DFT results

Task: estimate the vdW-DF3-opt1 result for GeAs2S2Te2 [R3m].
Answer: average volume per atom 24 Å^3/atom

Task: estimate the r²SCAN+D3(BJ) result for TaPt [P4/nmm, No. 129] (+3% biaxial strain in the (100) plane).
Answer: electronic density of states near the Fermi level (within about 0.2 eV) 0.437 states/eV per atom, average electron speed at the Fermi level 5.996 10⁵ m/s, elastic strain energy 20.96 meV/atom and mean in-plane stress σ∥ (positive = tensile) 6.220 GPa

Task: estimate the r2SCAN result for LuLaC2 [R-3m, No. 166] (on the lattice of LuLaO2).
Answer: electronic density of states near the Fermi level (within about 0.2 eV) 1.241 states/eV per atom, free-carrier plasma energy averaged over all directions 4.878 eV, intraband plasma frequency ωp (E ∥ ab) 4.751 eV, Drude ħω_p (c-axis component) 5.124 eV, product of resistivity and electron mean free path, averaged over directions 7.500 10⁻¹⁶ Ω m² and bulk resistivity × MFP, basal plane 8.094 10⁻¹⁶ Ω m²

Task: estimate the PET-OMat-S (machine-learned potential) result for TlAsF6 [R-3, No. 148] (+3% biaxial strain in the (11-20) plane, other dimensions held).
Answer: elastic strain energy 2.542 meV/atom and mean in-plane stress σ∥ (positive = tensile) 0.755 GPa

Task: estimate the HSE06 result for ZnNi2In [P4/mmm, No. 123].
Answer: compression modulus 139 GPa

Q: What does HSE06 give for Ta2VCrCo2 [C2/m]?
A: The electronic density of states near the Fermi level (within about 0.2 eV) is 0.683 states/eV per atom, the G_VRH is 108.7 GPa, the Young's modulus (Voigt–Reuss–Hill average) is 286.0 GPa, the Poisson's ratio (Voigt–Reuss–Hill average) is 0.315, the longitudinal sound speed in the polycrystalline material is 5.730 km/s and the transverse wave speed cT in a polycrystalline solid is 2.977 km/s.

Task: estimate the MACE-MPA-0 (machine-learned potential) result for BaCo2F6 [P-31m, No. 162].
Answer: lowest zone-center optical phonon frequency (negative if imaginary) 82.97 cm-1

Q: What does PET-OMat-S (machine-learned potential) give for Pd4PtAg4 [I4/mmm, No. 139] (-1% uniaxial strain along [001])?
A: The average volume per atom is 16 Å^3/atom.

Q: What does PBEsol give for Hf3TaC4 [Pmmm, No. 47]?
A: The average volume per atom is 12 Å^3/atom.

Task: estimate the PET-OMAD-S (machine-learned potential) result for CuAu-ordered AgInS2.
Answer: formation energy per atom -0.4 eV/atom

Q: What does DD-RSH-CAM give for YSc2InN4 [I4/mmm] (-1% uniaxial strain along [110])?
A: The theoretical smallest direct gap is 1.840 eV.

Task: estimate the HSE06 result for Hf3MoC2Si2 [P3m1, No. 156].
Answer: theoretical E_gap 0.0 eV